compound & symmetry & functional & result \\
\hline
monoclinic NiV3P4 & Pm & r2SCAN & mean Bader basin volume (V) 9.4 Å³; mean Bader basin volume (Ni) 10.5 Å³; mean Bader basin volume (P) 16.8 Å³ \\
orthorhombic Zn3Sc2Si & Fmmm & r2SCAN & log moment slope with log volume 0.27; hydrostatic bulk modulus 92.1 GPa \\
cubic LaCa3Sb3 & P2_13 & r2SCAN+rVV10 & electron density of states mass 7.9 m_e; effective density of conduction states at 300 K 5.6e+20 per cm³; distance to the next conduction band 0.00 eV; hole mass 0.36 m_e; hole density of states mass 0.69 m_e; effective density of valence states at 300 K 1.4e+19 per cm³ \\
C15H9Cl2NO3 & P-1 & r2SCAN+rVV10 shifted to the HSE06 gap & calculated onset above band gap 0.20 eV; onset of direct absorption at 10 per μm 2.97 eV; direct absorption at 589 nm 0.00 per μm; efficiency of an ideal solar cell 0.5 μm thick by direct absorption 5.3 % \\
tetragonal Bi2Au2Ba & P4/nmm & r2SCAN+rVV10 & states at the Fermi level per eV per atom of its element (Ba 5d) 0.30; states at the Fermi level per eV per atom of its element (Au 5d) 0.13; states at the Fermi level per eV per atom of its element (Bi 6s) 0.020; states at the Fermi level per eV per atom of its element (Bi 6p) 0.57 \\
CuAl & P4/nmm & r2SCAN & colour CIELAB (L*) 87; colour CIELAB (a*) 1; colour CIELAB (b*) -2; colour CIELAB (C*) 2 \\
tetragonal Zn2Ag4Y & I4/mmm & r2SCAN & mean Bader charge (Y) 1.73 e; mean Bader charge (Ag) -0.52 e; mean Bader charge (Zn) 0.18 e \\
cubic Rb3HTe & Pm-3m & r2SCAN+rVV10 & electron density of states mass 0.91 m_e; effective density of conduction states at 300 K 2.2e+19 per cm³; distance to the next conduction band 0.00 eV; hole mass 1.4 m_e; hole density of states mass 3.0 m_e; effective density of valence states at 300 K 1.3e+20 per cm³ \\
orthorhombic AlMnP & Pnma & r2SCAN & field gradient Vzz (Mn) -3.33 ×10²¹ V/m²; field gradient's asymmetry (Mn) 0.87; quadrupole coupling size (Mn) 26.5 MHz; highest NQR line (Mn) 7.17 MHz; field gradient Vzz (Al) -0.90 ×10²¹ V/m²; field gradient's asymmetry (Al) 0.88 \\
LaAg2Sn2 & P4/nmm & r2SCAN & permittivity at 633 nm (ε1) -0.76; permittivity at 633 nm (ε2) 19 \\
rhombohedral PaLi6O6 & R-3m & r2SCAN & mean Bader basin volume (Li) 3.1 Å³; mean Bader basin volume (Pa) 15.9 Å³; mean Bader basin volume (O) 18.8 Å³ \\
cubic Pt3Ba4 & I-43d & r2SCAN & states at the Fermi level 0.49 per eV per atom \\
triclinic MoAgCl6 & P-1 & HSE06 & sizes of the largest moments within atomic spheres (Mo) 1.08 μB; sizes of the largest moments within atomic spheres (Ag) 0.11 μB \\
tetragonal Sn2AgPt9 & P4/mmm & r2SCAN & states at Fermi level with spin-orbit coupling 0.73 per eV per atom \\
hexagonal Ru3MgY2 & P6_3/mmc & r2SCAN & log moment slope with log volume 1.90; hydrostatic bulk modulus 122 GPa \\
RhIrPdPt & R3m & r2SCAN & nearest neighbours (Rh–Ir) 2.64 Å; nearest neighbours (Pd–Pd) 2.73 Å; nearest neighbours (Pt–Pt) 2.73 Å \\